r2SCAN-D4//rev-vdW-DF2 run on solid C6H18SSi2 (SMILES C[Si](C)(C)S[Si](C)(C)C), molecular solid, C2/c, 2 f.u. per primitive cell (remark: the same calculation in rev-vdW-DF2 missed its lab check on differences between like compounds; melting and decomposition are ignored) finished: decimal logarithm of the saturated vapour pressure in Pa at -25 °C = 2.1, decimal logarithm of the saturated vapour pressure in Pa at 25 °C = 4.4, decimal logarithm of the saturated vapour pressure in Pa at 75 °C = 6.0, temperature at which the vapour pressure of the solid reaches 1 Torr = 248 K